DFT results

formula  system  method  remark  d_min(N_ads-Mo_surf) [Å]
adsorbed N2 on bare Mo(110)  molecular adsorbate, areal density 0.89 nm⁻²  rev-vdW-DF2  -  2.07
HNMe2 adsorbed on bare β-Mo2N(001)  molecular adsorbate, areal density 0.69 nm⁻²  rev-vdW-DF2  the surface is metastable, as it has a lower form  2.30